{"compound": "MgHCl", "space_group": "P63/mmc", "system": "+2.25% biaxial strain in the (11-20) plane", "method": "GW (G0W0@PBE)", "calculated smallest direct gap [eV]": 5.424}
{"compound": "Lu2S3", "space_group": "R-3m, no. 166", "system": "(0001) biaxial strain, ε = +2%", "method": "r2SCAN+D3(BJ)", "hole mass (harmonic mean over directions) [m_e]": 0.837, "energy relative to the unstrained cell [meV/atom]": 7.229, "mean in-plane stress, positive in tension [GPa]": 2.497}
{"compound": "CaMn2C2", "space_group": "Fddd, no. 70", "system": "spin polarisation off", "method": "DFT-LDA", "remark": "doubtful: it includes the strain energy of another functional's geometry", "energy relative to the ferromagnetic start [meV per Mn atom]": 16.32}
{"compound": "LaScAl2O6", "space_group": "R32, no. 155", "method": "SevenNet-l3i5 (machine-learned potential)", "formation energy [eV per atom]": -3.19}
{"compound": "Co2Sn3", "space_group": "P-4c2, no. 116", "method": "SCAN", "remark": "doubtful: it includes the strain energy of another functional's geometry", "formation energy [eV per atom]": 0.14}
{"compound": "CdInBiTe", "space_group": "R3m, no. 160", "method": "GGA-PBEsol", "bulk modulus [GPa]": 38}
{"compound": "Mn2GeSe4", "space_group": "I-42m, no. 121", "system": "-2.4% axial strain along [001] at fixed cross-section", "method": "r²SCAN", "remark": "doubtful: it relaxed to a cell whose proportions differ from the given one's by over 8%", "calculated smallest direct gap [eV]": 2.071}
{"compound": "Ca2NiCu3Ga4", "space_group": "P-4m2, no. 115", "method": "rVV10", "remark": "doubtful", "density of states within about 0.2 eV of the Fermi level [states/eV per atom]": 0.454}
{"compound": "PrAg2Ga2", "space_group": "I4/mmm, no. 139", "method": "PET-OMat-S (machine-learned potential)", "elastic constant C44 [GPa]": 32.30, "Poisson's ratio (Hill average)": 0.362, "longitudinal speed of sound in a polycrystal [km/s]": 3.649, "transverse speed of sound in a polycrystal [km/s]": 1.696, "elastic Debye temperature [K]": 205.9}
{"compound": "Ge2Ga2S5", "space_group": "P-3m1, no. 164", "method": "rev-vdW-DF2", "volume [Å³ per atom]": 19.3}
{"compound": "SrIr2O6", "space_group": "P-31m, no. 162", "system": "+1.5% uniaxial strain parallel to [0001]", "method": "GGA-PBEsol", "volume [Å³ per atom]": 14.0}
{"compound": "C8H6Te2", "space_group": "P21/c, no. 14", "method": "r2SCAN+D3(BJ)", "remark": "doubtful", "hole mass (harmonic mean over directions) [m_e]": 1.451}
{"compound": "Ga2AlP3", "space_group": "Cm", "method": "GLLB-SC", "hole mass (harmonic mean over directions) [m_e]": 0.356}
{"compound": "SrMgPd2Hg", "space_group": "I-4m2, no. 119", "method": "HSE", "calculated band gap [eV]": 0.00}
{"compound": "ordered Ga0.5Sc0.5BN2", "space_group": "I-4m2, no. 119", "method": "GGA-PBEsol", "calculated band gap [eV]": 0.59}
{"compound": "DyCuPb", "space_group": "P4/nmm, no. 129", "method": "HSE", "remark": "doubtful: the cells may be in different spin or electronic states, so their differences needn't come from the stated change", "net magnetic moment [μB per atom]": 1.73}
{"compound": "GaAl5SbAs5", "space_group": "Pmm2, no. 25", "system": "+1.5% shear, axes [100] and [010]", "method": "PET-OMAD-S (machine-learned potential)", "energy relative to the unstrained cell [meV/atom]": 0.415, "shear stress [GPa]": 0.362}
{"compound": "Co4Si", "space_group": "I4/m", "system": "no spin", "method": "WC", "density of states within about 0.4 eV of the Fermi level [states/eV per atom]": 1.528}
{"compound": "MgCdZn2O4", "space_group": "Pm", "method": "GGA-PBEsol", "remark": "without LO-TO splitting", "highest zone-center phonon frequency [cm⁻¹]": 586}
{"compound": "PbAl2O4", "space_group": "P21/m", "method": "r²SCAN", "hole mass (harmonic mean over directions) [m_e]": 0.751}
{"compound": "Bi3Se4", "space_group": "R-3m, no. 166", "system": "at 1 GPa", "method": "r2SCAN+D3(BJ)", "calculated band gap [eV]": 0.00}
{"compound": "SrPdAl2", "space_group": "P21/m, no. 11", "method": "r²SCAN", "bulk modulus [GPa]": 56}
{"compound": "NbW2S5Te", "space_group": "Cm, no. 8", "system": "(010) in-plane biaxial strain of -1.5%, no out-of-plane cell relaxation", "method": "GFN1-xTB (tight binding)", "density of states within about 0.2 eV of the Fermi level [states/eV per atom]": 0.740, "energy relative to the unstrained cell [meV/atom]": 4.501, "mean in-plane stress, positive in tension [GPa]": -2.909}
{"compound": "CaCu2Si2", "space_group": "I4/mmm, no. 139", "method": "WC", "density of states within about 0.2 eV of the Fermi level [states/eV per atom]": 0.304}